We ran r2SCAN on r2SCAN+rVV10 geometries on a free-standing (101) slab of polar orthorhombic (Pca21) ZrO2 with 6 cation layers (P along c, adsorption of 1 OH⁻ on the P+ surface and 1 H⁺ on the P− surface per 37 Å²) (remark: not checked against measurements) and found that its E_surf (mean of both faces, relative to the crystal and free H2O at 0 K) is 1.20 J m⁻², its energy with respect to the bulk monoclinic (P21/c) phase and isolated H2O at 0 K is 514.2 meV per cation, its bulk energy difference ΔE, parent phase minus monoclinic (P21/c) phase is 50.0 meV per cation and its H2O adsorption energy per pair of charges placed on the faces, relative to the clean slab (negative if exothermic) is -2.834 eV. We ran r2SCAN+rVV10 on a free-standing (100) slab of polar orthorhombic (Pca21) HfO2 with 6 cation layers (polar c axis, 2 O replaced with F (2 F per O) on each face of a 25 Å² surface cell) (remark: not checked against measurements) and found that its E_surf (mean of both faces, relative to the crystal and free HF and H2O at 0 K) is -1.08 J m⁻², its total energy referenced to the monoclinic (P21/c) bulk crystal and isolated HF and H2O at T = 0 K is -238.9 meV per cation, its bulk energy difference ΔE, parent phase minus monoclinic (P21/c) phase is 44.8 meV per cation, its E_sub per substitution of 2 F for one O on the pristine slab, using HF and producing H2O (negative when energetically favoured) is -2.417 eV, its absolute vacuum-level difference between the two surfaces is 0.00 eV and its IP − IP_bare (each from the bulk valence band edge and averaged over both faces) is 1.42 eV.